Calculated properties

crystal  case  functional  result
gaseous MoHF4  -  PBE0-D3(BJ)  Mo-H bond length (central atom to ligand) 1.658 Å; shortest Mo-F bond in the coordination sphere of the central atom 1.795 Å; max. Mo-F bond length (central atom to ligand) 1.870 Å; IAO charge on the central Mo 1.86 e; Bader charge of the central Mo atom 2.59 e
exchange reaction MoF5(g) + Si2H6(g) → MoHF4(g) + SiH3SiH2F(g)  -  ωB97X-D3(BJ)  length of the new molybdenum–hydrogen bond in the first reaction product 1.65 Å; Mayer bond order (MBO) of the newly formed Mo–H bond in the first product 0.97; partial atomic charge (Hirshfeld) on Mo in product 1 0.96 e; r(Si–F) for the bond formed in the second product 1.61 Å; Mayer bond order (MBO) of the newly formed Si–F bond in the second product 1.06; Hirshfeld partial charge on Si at the reaction center of the second product 0.33 e
gas-phase protolysis MoH2Cp2 + HCOOH → MoH(HCOO)Cp2 + H2  -  ωB97X-D3(BJ)  distance between the Mo and H atoms of the reacting bond in the first reactant 1.67 Å; Mayer bond order (MBO) of the reactive Mo–H bond in the first reactant 0.84; atomic charge of Mo in the first reactant from Hirshfeld population analysis 0.35 e; second reactant's reacting H–O bond length 0.97 Å; Mayer bond order in reactant 2 of the H–O bond involved in the reaction 0.95
gaseous MoH(CO)  name: carbonylhydridomolybdenum  ωB97X-D3(BJ)  Mo–H distance 1.808 Å; Mo–C distance 2.163 Å; C–Mo–H interatomic angle 180 degrees
gaseous MoHCl3⁺  doublet, cation of: trichlorohydridomolybdenum  ωB97X-D3(BJ)  Mo–H distance 1.643 Å; shortest center-to-ligand Mo-Cl distance 2.140 Å; longest Mo–Cl distance from the central atom to a ligand 2.156 Å; minimum Cl-Mo-Cl angle 113 degrees; max. bond angle Cl-Mo-Cl 128 degrees; min ∠Cl-Mo-H 98 degrees
the reactant complex of the gas-phase abstraction MoH2Cp2 + O → MoHCp2 + OH  triplet  ωB97X-D3(BJ)  interatomic distance R(Mo-H) for the bond cleaved during the reaction 1.68 Å; Mo-H MBO (bond broken on reaction) 0.79; r(O–H) for the bond made in the reaction 1.93 Å; O-H MBO (bond formed on reaction) 0.07
exchange reaction MoCl4(g) + AlH(CH3)2(g) → MoHCl3(g) + Al(CH3)2Cl(g)  -  ωB97X-D3(BJ)  length of the new molybdenum–hydrogen bond in the first reaction product 1.65 Å; Mayer bond order (MBO) of the newly formed Mo–H bond in the first product 0.98; partial atomic charge (Hirshfeld) on Mo in product 1 0.57 e; r(Al–Cl) for the bond formed in the second product 2.11 Å; Mayer bond order (MBO) of the newly formed Al–Cl bond in the second product 1.14; q_Hirshfeld(Al) in product 2 0.58 e
exchange reaction MoO2Cl2(g) + SiH(CH3)3(g) → MoH(O)2Cl(g) + SiCl(CH3)3(g)  -  ωB97X-D3(BJ)  length of the new molybdenum–hydrogen bond in the first reaction product 1.70 Å; Mayer bond order (MBO) of the newly formed Mo–H bond in the first product 0.93; partial atomic charge (Hirshfeld) on Mo in product 1 0.86 e; r(Si–Cl) for the bond formed in the second product 2.08 Å; Mayer bond order (MBO) of the newly formed Si–Cl bond in the second product 1.09; q_Hirshfeld(Si) in product 2 0.39 e
gas-phase abstraction MoHCp(CO)3 + OH → MoCp(CO)3 + H2O  -  ωB97X-D3(BJ)  distance between the Mo and H atoms of the reacting bond in the first reactant 1.70 Å; Mayer bond order (MBO) of the reactive Mo–H bond in the first reactant 0.72; atomic charge of Mo in the first reactant from Hirshfeld population analysis 0.30 e
gas-phase reaction MoCl5 + SiH(OSiH3)3 → MoHCl4 + SiCl(OSiH3)3  second reactant: a molecular model of a hydride; surface modeled: silica  ωB97X-D3(BJ)  length of the new molybdenum–hydrogen bond in the first reaction product 1.64 Å; Mayer bond order (MBO) of the newly formed Mo–H bond in the first product 0.92; partial atomic charge (Hirshfeld) on Mo in product 1 0.61 e; r(Si–Cl) for the bond formed in the second product 2.06 Å; Mayer bond order (MBO) of the newly formed Si–Cl bond in the second product 1.12; Hirshfeld partial charge on Si at the reaction center of the second product 0.57 e
reactant complex of the gas-phase abstraction MoHCp(CO)3 + OH → MoCp(CO)3 + H2O  multiplicity: doublet  ωB97X-D3(BJ)  interatomic distance R(Mo-H) for the bond cleaved during the reaction 1.70 Å; Mo-H MBO (bond broken on reaction) 0.73; r(O–H) for the bond made in the reaction 2.77 Å; O-H MBO (bond formed on reaction) 0.00
gaseous MoHF2⁺  triplet, cation of: difluorohydridomolybdenum  ωB97X-D3(BJ)  Mo–H distance 1.665 Å; Mo–F distance (center to ligand) 1.765 Å; F–Mo–F angle 140 degrees; F–Mo–H interatomic angle 110 degrees